DFT results

KLaZr2O6 (Amm2) by DFT (PBEsol) → cell volume per atom 14.0 Å^3/atom
TaNb2C3 (Immm), +4.5% [010]/[100] shear strain by DFT (PBE) → D(E) averaged from about 0.2 eV below to about 0.2 eV above E_F 0.339 states/eV per atom, E_strained − E_unstrained 11.85 meV atom⁻¹, τ 7.643 GPa
CaTiSiO5 (C2/c), +4.5% biaxial strain in the (100) plane by PBE0 → calculated E_gap 5.09 eV
YInAl2N4 (Pmmm) by AM05 (remark: doubtful: it includes the strain energy of another functional's geometry) → formation energy per atom -0.82 eV/atom